formula	space group	case	theory	remark	result
Sr4Al2InPbBi8	Pmm2	-	HSE	doubtful: it includes the strain energy of another functional's geometry	ΔE_f -0.39 eV per atom
Sc2Ti2Ge2N(100) slab	I4/mmm	10.0 Å thick film	HSE	doubtful: it includes the strain energy of another functional's geometry	E_surf 1.69 J m⁻²
PtCu3	P63/mmc	-	HSE	-	near-Fermi-level density of states (DOS, window half-width ≈ 0.2 eV) 0.240 states/eV per atom
Mg3AuAg2	-	(101) slab, around 9 Å thick, {310} surface in the parent cubic setting, substitutional Cd on the outermost Ag sites	HSE	-	calculated bandgap 0.00 eV
Ca3Mg2In2(010) slab	Immm	10.0 Å thick film	HSE12s	-	near-Fermi-level density of states (DOS, window half-width ≈ 0.2 eV) 0.694 states/eV per atom
Sr2As	I4/mmm	neutral As interstitial, 30-atom cell	r²SCAN	doubtful	total magnetic moment per cell 0.078 Bohr magnetons; maximum local spin moment 0.054 Bohr magnetons
KFeFCl2	P4/mmm	point defect Ba_K, 1 out of 6	r²SCAN+rVV10	-	calculated largest spacing between adjacent energy levels near the Fermi level 1.386 eV; calculated energy separation between the highest filled and lowest empty states 0.000 eV
WRu2Ni	P4/mmm	Co substituting for Ni, 1 in 8	r²SCAN	-	near-Fermi-level density of states (DOS, window half-width ≈ 0.4 eV) 0.615 states/eV per atom
A15 Cr3Si	-	-	DFT-LDA	-	near-Fermi-level density of states (DOS, window half-width ≈ 0.4 eV) 0.693 states/eV per atom
Hg2GePbP4	I-4	-	MS1	-	average volume per atom 24.7 A^3/atom
Bi3SeS3(010) slab	P2_1/m	7.7 Å thick film	GGA-PBEsol	-	E_surf 0.27 J m⁻²
PdCo7Si2Ge2	Pm	neutral point defect V_Co (site 7 of 7), 24-atom supercell	HSE	doubtful: the cells may be in different spin or electronic states, so their differences needn't come from the stated change	near-Fermi-level density of states (DOS, window half-width ≈ 0.4 eV) 0.227 states/eV per atom; spin polarization near the Fermi level 3.62 %; total magnetic moment per cell 15.26 Bohr magnetons; maximum local spin moment 1.999 Bohr magnetons
Ir3PtAl4	P4/mmm	neutral point defect V_Al (13-fold site), 32-atom supercell	TPSS	-	near-Fermi-level density of states (DOS, window half-width ≈ 0.4 eV) 0.253 states/eV per atom
La3AgAl3Ge2	P31m	neutral point defect V_Al, 27-atom supercell	HSE	-	near-Fermi-level density of states (DOS, window half-width ≈ 0.4 eV) 0.366 states/eV per atom
Nb2VSe4(010) slab	C2/m	8.6 Å thick film	DFT-LDA	not the ground state; doubtful: it includes the strain energy of another functional's geometry	E_surf 1.28 J m⁻²
monoclinic WO3	P2_1/c	point defect Mg_W (site 1 of 2), 1 out of 8	DD-r²SCANH	-	total magnetic moment per cell 4 Bohr magnetons; maximum local spin moment 0.955 Bohr magnetons
FeCo2Ni2(11-20) slab	R3m	4.9 Å thick film	DFT-LDA	-	near-Fermi-level density of states (DOS, window half-width ≈ 0.2 eV) 1.420 states/eV per atom; spin polarization near the Fermi level -70.56 %; maximum local spin moment 3.067 Bohr magnetons
TiPdZn2	F-43m	(110) surface, 10.8 Å film	r²SCAN	-	average nearest-neighbor distance 2.604 Å; extent of the slab's atomic coordinates along the surface normal 9.008 Å; smallest interatomic separation 2.541 Å
Lu4Pd3PtSi4	C2	-	r²SCAN	-	volumetric mass density 9.547 g/cm3; average nearest-neighbor distance 2.585 Å; lattice constant a 5.683 Å; b-axis length 14.29 Å; unit cell dimension c 5.682 Å; ∠(a, c) of the conventional cell 90.09 °
BaPdZn2	Cmcm	-	SevenNet-0 (machine-learned potential)	doubtful: it relaxed to a cell whose proportions differ from the given one's by over 8%	ΔE_f -0.48 eV per atom
NbW(001) slab	P4/nmm	6.5 Å thick film	r²SCAN+SOC	-	near-Fermi-level density of states (DOS, window half-width ≈ 0.2 eV) 1.427 states/eV per atom
GaInAs2(110) slab	Pmc2_1	3.6 Å thick film	sX-LDA	-	conduction band minimum below the vacuum level 3.68 eV
HfTiRu	Cmcm	-	PBEsol+DMFT	-	largest screened d-shell local moment in the paramagnetic phase 0.132 Bohr magnetons; maximum equal-time d-shell moment 1.601 Bohr magnetons; quasi-particle mass in units of the bare band mass 1.108
Sn4GeS4Se	Cm	point defect Sb_Sn (site 1 of 4), 1 out of 12	optB88-vdW	doubtful: it includes the strain energy of another functional's geometry	energy of substitution 1.19 eV